DFT results

When V3CP in Cmcm is calculated with DFT-r2SCAN, the imaginary part of the interband dielectric function at 3 eV is 13 and the imaginary part of the interband dielectric function at 5 eV is 10.

When LaSi3 in Cmcm is calculated with DFT-r2SCAN, the imaginary part of the interband dielectric function at 3 eV is 12 and the imaginary part of the interband dielectric function at 5 eV is 10.

When Ga2IrHf2 in P4/mnc is calculated with DFT-r2SCAN, the imaginary part of the interband dielectric function at 3 eV is 17 and the imaginary part of the interband dielectric function at 5 eV is 9.4.

We ran r2SCAN+rVV10 on Bi3Sn3Ca2 in P-62m and found that its imaginary part of the interband dielectric function at 3 eV is 23 and its imaginary part of the interband dielectric function at 5 eV is 4.2.

When Y2NiAu3 in Pmm2 is calculated with DFT-r2SCAN, the imaginary part of the interband dielectric function at 0.5 eV is 44, the imaginary part of the interband dielectric function at 0.75 eV is 31, the imaginary part of the interband dielectric function at 1 eV is 26, the imaginary part of the interband dielectric function at 1.25 eV is 20, the imaginary part of the interband dielectric function at 1.5 eV is 19 and the imaginary part of the interband dielectric function at 2 eV is 14.

When YSc2Al in P4/mmm is calculated with DFT-r2SCAN, the imaginary part of the interband dielectric function at 3 eV is 8.8 and the imaginary part of the interband dielectric function at 5 eV is 6.2.

When Ga2Ag3Mg4 in C2/m is calculated with DFT-r2SCAN, the imaginary part of the interband dielectric function at 0.5 eV is 108, the imaginary part of the interband dielectric function at 0.75 eV is 82, the imaginary part of the interband dielectric function at 1 eV is 62, the imaginary part of the interband dielectric function at 1.25 eV is 41, the imaginary part of the interband dielectric function at 1.5 eV is 31 and the imaginary part of the interband dielectric function at 2 eV is 21.

We ran DFT-r2SCAN on Ca3Ga2Ge4 in C2/m and found that its imaginary part of the interband dielectric function at 0.5 eV is 12, its imaginary part of the interband dielectric function at 0.75 eV is 10, its imaginary part of the interband dielectric function at 1 eV is 13, its imaginary part of the interband dielectric function at 1.25 eV is 17, its imaginary part of the interband dielectric function at 1.5 eV is 19 and its imaginary part of the interband dielectric function at 2 eV is 23.